Simulation summary

Formula	Case	Theory	Shortest non-bonded adsorbate H to surface Ru distance [Å]	Largest-magnitude change in Co-Co bond length on adsorption (signed) [Å]	Largest change in Co–C bond distance upon adsorption [Å]
dicobalt hexacarbonyl tert-butylacetylene adsorbed on Ru(0001), with a full layer of H in fcc hollows	molecular adsorption, coverage 0.63 nm⁻²	r²SCAN+rVV10	2.92	0.016	-0.012